Simulation summary

Rb2Ag2ZrSe4 in C222, #21
functional: r2SCAN
median photon energy hν for optical transitions: 5.378 eV

CsInZnSe2 in Cmme, #67
functional: evGW0@r2SCAN
computed minimum direct band gap: 0.608 eV

LaSi3 in Pm-3m
functional: PBEsol
stiffness matrix element C44: 64.76 GPa

NbSeS in P-3m1, P-3m1 order with 12% unlike pairs
functional: r2SCAN+D3(BJ)
ρ: 5.515 g cm⁻³
mean nearest-neighbour distance: 2.535 Å
length of lattice vector a: 3.415 Å
c: 24.32 Å

Lu3In5 in Cmmm, #65
functional: PBEsol
elastic-constant Debye temperature T_D: 216.9 K

SnGeSi6 in I-4, #82, +2.4% biaxial strain in the (100) plane, other dimensions held
functional: HSE06
computed minimum direct band gap: 1.131 eV
harmonic mean of the directional hole effective masses: 0.180 mₑ
strain-induced change in total energy: 15.01 meV atom⁻¹
mean in-plane normal stress in the tension-positive convention: 4.373 GPa

ThPb in Pm-3m, #221
functional: PBEsol+SOC
N(E) within ~0.2 eV of E_F: 1.274 states/eV per atom
relative energy vs. the P4/mmm polymorph: 67.76 meV atom⁻¹

Au6InSn2 in C2/m
functional: PBEsol
cell volume per atom: 19.7 Å^3/atom

HfTi2PdNi3P4 in Pm, #6
functional: HSE03
cell volume per atom: 14.1 Å^3/atom

Ni2Cu2Al3 in I4mm, #107, +1.2% biaxial strain in the (001) plane
functional: r2SCAN
N(E) within ~0.2 eV of E_F: 0.326 states/eV per atom
strain-induced change in total energy: 1.070 meV atom⁻¹
mean in-plane normal stress in the tension-positive convention: 1.550 GPa

MnCo2B4 in Immm, spins up-down-up-down
functional: PBEsol
cell volume per atom: 7.5 Å^3/atom

zinc-blende GaSb in F-43m, -0.8% biaxial strain in the (001) plane
functional: r2SCAN
strain-induced change in total energy: 1.156 meV atom⁻¹
mean in-plane normal stress in the tension-positive convention: -0.758 GPa

Ba5SnS6 in C2/m, #12, +1.5% biaxial strain in the (100) plane
functional: HSE06
computed minimum direct band gap: 2.895 eV
strain-induced change in total energy: 3.745 meV atom⁻¹
mean in-plane normal stress in the tension-positive convention: 1.073 GPa

ScTa6Nb2 in P-3m1, #164, +1% uniaxial strain along [11-20]
functional: r2SCAN
N(E) within ~0.2 eV of E_F: 1.130 states/eV per atom
strain-induced change in total energy: 0.624 meV atom⁻¹
longitudinal stress in uniaxial tension (+) or compression (−): 1.246 GPa

CaSc2Pt3 in P4/mmm, #123, +3% uniaxial strain along [001]
functional: PBEsol
N(E) within ~0.2 eV of E_F: 0.530 states/eV per atom
strain-induced change in total energy: 4.452 meV atom⁻¹
longitudinal stress in uniaxial tension (+) or compression (−): 2.925 GPa

HfZr2TaSe8 in P2/m, #10
functional: optB88-vdW
N(E) within ~0.4 eV of E_F: 0.315 states/eV per atom

S in C2/c, #15, +1.5% shear strain between [010] and [001]
functional: HSE06+D3
computed minimum direct band gap: 3.151 eV
strain-induced change in total energy: 0.097 meV atom⁻¹
shearing stress: 0.068 GPa

Ga5AsSb4 in I-4, #82
functional: evGW0@r2SCAN
computed E_g: 1.02 eV
measured: GaAs0.2Sb0.8 (alloy, F-43m): band gap = 0.68 eV (polycrystal, 300 K, optical)

Ba2BiH in P4/nmm, #129
functional: GW (G0W0@HSE06)
computed E_g: 1.47 eV

MgMnAu2 in Fm-3m, #225
functional: PBEsol
lowest optical phonon frequency at Γ (imaginary shown as negative): 77.23 cm^-1

Zr2CuAu3 in P4mm, #99
functional: MACE-MPA-0 (machine-learned potential)
cell volume per atom: 18.4 Å^3/atom

In6AlP5Sb2 in R3m, #160, -1.2% biaxial strain in the (0001) plane
functional: r2SCAN
computed E_g: 0.00 eV

Ti2CuAl in Pmmm, #47
functional: LDA
remark: doubtful: it includes the strain energy of another functional's geometry
heat of formation: -0.24 eV/atom

AuCu2Ag in I-4m2, #119
functional: PBEsol
bulk modulus: 155 GPa